Computed values

With hybrid DFT (HSE06), we obtain for the (010) surface of Ru2Si [Pnma] (6.0 Å film) an average DOS within approximately ±0.2 eV of the Fermi level of 0.588 states/eV per atom.
With MS2, we obtain for Cs2Al2P2O9 [P-1] a calculated largest gap near E_F of 5.540 eV and a calculated HOMO-LUMO gap of 5.540 eV.
With rev-vdW-DF2, we obtain for Sn2S3 [R-3, rhombohedral] a calculated electronic band gap of 0.48 eV. Experiment gives Sn2S3 (Pnma) a band gap of 1.1 eV (single crystal, 300 K, indirect, XPS and IPES).
Calculations on a (001) slab of lisiguangite (CuPtBiS3) (d_slab = 18.7 Å) with DFT-PBEsol yield a surface formation energy of 0.38 J m⁻².
Calculations on a neutral Pb-on-Ca antisite in CaPbTi2O6 [P4mm] (40-atom cell, from the pure elements) with DFT (r2SCAN) yield an E_form of 4.17 eV.
Calculations on PdAuAgCu [P4mm, tetragonal] with PET-MAD-S 1.6 (machine-learned potential) (remark: without LO-TO splitting) yield a highest-frequency Γ mode without LO–TO splitting of 206 cm-1.
With v2-sregTM, we obtain for the (110) surface of TaNb2Mo3 [P4/mmm] (9.0 Å film) an average DOS within approximately ±0.2 eV of the Fermi level of 0.902 states/eV per atom.
Calculations on Pb substituting for In (Pb_{In}) (site 4 of 4) in In7As5Sb2 [I-4m2, tetragonal] (1-in-14 replacement) with hybrid DFT (HSE06) yield a calculated HOMO-LUMO gap of 0.000 eV.
Calculations on a neutral missing H atom (V_{H}) in Ni2H [P-3m1, trigonal] (supercell size: 27 atoms) with r2SCAN+rVV10 yield an average DOS within approximately ±0.4 eV of the Fermi level of 1.050 states/eV per atom, a spin polarization near E_F of -63.50 %, a total magnetization of the cell of 7.65 Bohr magnetons and a highest spin moment of any atom of 0.585 Bohr magnetons.
With BEEF-vdW, we obtain for the (010) surface of ScZrZn2 [Cmcm] (9.3 Å film) an average DOS within approximately ±0.2 eV of the Fermi level of 1.097 states/eV per atom.
With DFT-PBEsol, we obtain for a (100) slab of CaZn2GaAl [Imm2, orthorhombic] (d_slab = 8.1 Å) a surface formation energy of 1.14 J m⁻².
Calculations on Co4Ni4Cu5Ru [Pm, monoclinic] with SevenNet-0 (machine-learned potential) yield a compression modulus of 186 GPa.
With HSE12+SOC, we obtain for a film, in (100) orientation, of SrMgAg (with a thickness of about 9 Å, orientation given in the ordered crystal's own axes) a work function Φ of 2.98 eV.
Calculations on a (100) slab of TlNi3O6 [C2/m, monoclinic] (d_slab = 9.4 Å) with DFT (LDA) yield a net magnetic moment μ of 0.19 Bohr magnetons per atom.
With DFT (r2SCAN), we obtain for a (10-10) slab of Ba2Ag [P-3m1, trigonal] (d_slab = 4.1 Å) a work function Φ of 2.32 eV.
With DFT (r2SCAN), we obtain for the (100) surface of Sc2ZrIn [I4/mmm] (8.8 Å film) a surface formation energy of 1.45 J m⁻².